Simulation summary

r2SCAN+rVV10 gives Ca2 Sn3 Te5 [I4/mmm] an E_hull (compound itself excluded from the hull) of 12 meV/atom.
r2SCAN gives Heusler Cu2HfAl an energy width of the hyperbolic regime of 0.00 eV, a C* of 15, a CIELAB lightness of 75, a CIELAB a* of 2, a yellowness (b*) of 15 and a lowest principal plasma energy of 5.82 eV.